Simulation summary

Compound & Case & Theory & Remark & Result \\
\hline
oxidation of Si(SiH$_3$)F$_2$-H at its Si-H bond by CH3C(O)OOH with added HF in aqueous solution (cluster model of Si) & microsolvated by 3 additional waters, 1 M etchant with its components preassociated, oxidation via a stepwise route & B3LYP-D4/C-PCM & this method missed its lab check & free energy rise between the two structures that determine the ωB97M-V barrier (25 °C) 57.8 kJ/mol \\
InAs & bromine at the arsenic position, defect charge +2, concentration 1e20 cm⁻³, carrier-phonon scattering not included & HSE06 (partly with r2SCAN force constants) + T-matrix and Boltzmann transport & the same calculation in r2SCAN missed its lab check on dopants that give free carriers & mean inverse phonon lifetime at 0.5 THz from the defect mass difference alone 0.00011 ns⁻¹; mean inverse phonon lifetime at 1 THz from the defect mass difference alone 0.0025 ns⁻¹; mean inverse phonon lifetime at 1.5 THz from the defect mass difference alone 0.036 ns⁻¹; mean inverse phonon lifetime at 2 THz from the defect mass difference alone 0.043 ns⁻¹ \\